First-principles data

## Cd<sub>5</sub>HgS<sub>2</sub>Te<sub>4</sub> [P3m1, No. 156], Bi replacing Te (Bi<sub>Te</sub>) (site 4 of 4), 1 in 12
PBEsol+D3(BJ) results
remark: doubtful: the moment doesn't fit the electron count, so bands are partly filled on this k-mesh
total spin moment m<sub>s</sub> of the cell: 0.555 Bohr magnetons
largest single-site spin moment (m<sub>max</sub>): 0.184 Bohr magnetons

## stannite Cu2CdSnS4 [I-42m], Pt substituting for Cd, 1 in 4
SCAN+rVV10 results
remark: doubtful: the moment doesn't fit the electron count, so bands are partly filled on this k-mesh
total spin moment m<sub>s</sub> of the cell: 1.185 Bohr magnetons
largest single-site spin moment (m<sub>max</sub>): 0.435 Bohr magnetons

## MgCd<sub>4</sub>SeTe<sub>4</sub> [Cm, No. 8], neutral H interstitial defect (H<sub>i</sub>), 30-atom cell
WC results
remark: doubtful: the moment doesn't fit the electron count, so bands are partly filled on this k-mesh
total spin moment m<sub>s</sub> of the cell: 0.889 Bohr magnetons
largest single-site spin moment (m<sub>max</sub>): 0.121 Bohr magnetons

## W2SeTe3 [P-6m2], Bi substituting for W (site 1 of 3), 1 in 12
rVV10 results
remark: doubtful: the moment doesn't fit the electron count, so bands are partly filled on this k-mesh
total spin moment m<sub>s</sub> of the cell: 0.647 Bohr magnetons
largest single-site spin moment (m<sub>max</sub>): 0.202 Bohr magnetons